DFT results

compound & space group & functional & a-axis length [Å] & lattice parameter b [Å] & lattice constant c [Å] & mass density [g cm⁻³] & nearest-neighbor distance averaged over all atoms [Å] & β (conventional cell) [deg] \\
\hline
manganese rhodium phosphide (MnRhP$_4$) & P2/m, #10 & DFT-LDA & 5.023 & 2.766 & 5.712 & 5.896 & 2.232 & 90.02 \\